Within HSE06, a P atom occupying a S lattice site (PS) (next to 1 Cu and 3 Rh) in rhombohedral Rh3Cu3S8 in R-3m (12.5% P) is found to have a D(E) averaged from about 0.4 eV below to about 0.4 eV above EF of 0.423 states/eV per atom.
A Pt atom occupying a Ni lattice site (PtNi) (next to 6 Fe, 4 Mn and 4 Ni) in tetragonal MnFe3Ni2 in P4mm (12.5% Pt) was studied in r²SCAN (remark: doubtful: it relaxed to a cell whose proportions differ from the given one's by over 8%), where its D(E) averaged from about 0.4 eV below to about 0.4 eV above EF equals 0.732 states/eV per atom, its spin polarisation in the vicinity of the Fermi level equals -63.15 %, its total magnetic moment per cell equals 56.86 μ_B and its maximum atom-resolved spin moment equals 3.707 μ_B.